First-principles data

We ran WC on Cd$_{3}$Te$_{2}$Se (space group No. 36) (remark: doubtful: it includes the strain energy of another functional's geometry) and found that its formation energy referenced to the P63mc phases of CdSe and CdTe is 3.561 meV atom⁻¹.
When Cd$_{6}$TeSe$_{5}$ (space group No. 157) is calculated with WC (remark: doubtful: it includes the strain energy of another functional's geometry), the formation energy referenced to the P63mc phases of CdSe and CdTe is 4.445 meV atom⁻¹.